Computed values

We ran RPBE//rev-vdW-DF2 on SiHBr$_{2}$(ads) → SiHBr(ads) + Br(ads) on Si-terminated tetragonal MoSi$_{2}$(112) (remark: the saddle is mainly another motion than the bond's breaking) and found that its activation barrier from the adsorbed reactant is 0.34 eV. We ran rev-vdW-DF2 on the m-HfO$_{2}$($\bar{1}$11)-supported Fe_5 cluster (bare support) (without surface reaction) (remark: the same calculation in r2SCAN+rVV10 missed its lab check; the flat form isn't level) and found that its energy of the heaped or upright form less the flat-lying form is -0.60 eV. When VCl4 adsorbed on bare Cu(111) (coverage 1.14 per nm², intact) is calculated with vdW-DF2, the shortest bond from adsorbate V to surface Cu is 2.51 Å. We ran harmonic transition-state theory on rev-vdW-DF2 on the reaction CCO* → CO* + C* on Ir(111) precovered with 3.9 CO per nm² (1.03 nm² cell) (remark: this method missed its lab check on clean surfaces' barriers) and found that its log10 of the forward rate constant in s⁻¹ (200 °C) is 6.0, its log10 of the forward rate constant in s⁻¹ (300 °C) is 7.2, its log10 of the forward rate constant in s⁻¹ (400 °C) is 8.0 and its log10 of the backward rate constant in s⁻¹ (300 °C, per site at unit coverages) is 2.6. When gaseous SeS (name: selenium monosulfide) is calculated with ωB97M-V//ωB97X-D3(BJ), the Se 4p share of the orbital emptied by vertical ionization is 52 %, the S 3p share of the orbital emptied by vertical ionization is 48 % and the root-mean-square radius of the orbital emptied by vertical ionization is 1.7 Å. When the reaction Rh(acac)(cod)(g) + 1/18 (CH3)3CNH2(g) → Rh(s) + 25/18 CH3CCH(g) + CH2CO(g) + 3 C2H4(g) + 1/18 HCN(g) + CO(g) (acac: acetylacetonate, cod: 1,5-cyclooctadiene) is calculated with ωB97M(2) with measured sublimation enthalpies (remark: the same calculation in ωB97M-V missed its lab check), the reaction enthalpy at 298 K is 5.95 eV. When an O atom (neighbours In at 2.13 Å (which has 5 O), In at 2.14 Å (6 O), In at 2.18 Å (4 O), Zn at 2.23 Å (4 O); 2.82 Å from the defect) at an O vacancy (charge +1; the missing O was bonded to 3 In and 1 Zn; nearest metals In at 2.1 Å, In at 2.5 Å, Zn at 2.6 Å, In at 2.9 Å and Zn at 3.4 Å) in amorphous In-Zn oxide (In:Zn = 1:1) is calculated with LAK on r2SCAN geometries (remark: a learned potential made the glass; it may ionize in a larger cell; this form is never the stable one in HSE06), the net s spin on the atom (in its PAW sphere) is 0.007 electrons and the net p spin on the atom (in its PAW sphere) is 0.059 electrons. When polar orthorhombic (Pca21) Hf0.5Zr0.5O2 with La on 12.5% of the cation sites and Ta on 12.5% of the cation sites (stress-free, one quasi-random Hf12Zr12La4Ta4O64 cell) is calculated with LDA (remark: not checked against measurements), the mean optical permittivity is 5.40. When the reaction Zn(CH3COO)* + F* + CH3COOH(g) → Zn(CH3COO)2* + HF(g) at a top Zn atom (originally bonded to 4 F and 1 O) on fluorine-passivated wurtzite ZnO(10$\bar{1}$0) with 11.9 fluorine atoms per nm² (lateral cell area of 1.34 nm²) is calculated with HSE06-D3(BJ)//r2SCAN+rVV10 (remark: not checked against measurements; the surface is metastable, as it has a lower form), the reaction energy of the ligand's uptake is -0.91 eV. When the Σ57 (227)[1-10] symmetric tilt grain boundary in bcc W is calculated with r2SCAN + Landauer transport (remark: this method missed its lab check; may not be converged), the specific resistance is 1.46 fΩ m², the mean electron reflection probability is 55.9 % and the Landauer conductance per area is 0.3814 ×10¹⁵ S/m². We ran HSE06//r2SCAN+rVV10 on the reaction H(surface) + 1/2 I2(g) → I(surface) + 1/2 H2(g) on Si$_{0.5}$Ge$_{0.5}$(100)-2×1 with one H per dimer atom, post-replacement of 3.3 H/nm² with I (lateral cell area of 1.23 nm²) (remark: r2SCAN+rVV10 missed its lab check on metals; one random arrangement of the alloy) and found that its mean reaction energy (from zero up to this coverage) is -0.82 eV. When oxygen vacancy (V_O) in amorphous InGaZnO$_{4}$ quenched at 270 K/ps (site-averaged value) is calculated with HSE06 (remark: a learned potential made the glass; not checked against measurements; the RPA puts such levels lower in energy; some of its traps are shallow in r2SCAN, and may ionise in a larger cell), the transition level below conduction band (+2/0) is -0.10 eV, the transition level below conduction band (+2/0, after any downhill hop at each charge) is -0.17 eV and the transition level below conduction band (+2/0, with both charges kept at one site) is 0.05 eV.